Computed values

PdPtAuZn in I4/mmm was studied in r²SCAN+SOC (remark: doubtful: it includes the strain energy of another functional's geometry), where its energy of mixing from Pd2AuZn and Pt2AuZn in the P4/mmm structure equals -4.432 meV/atom.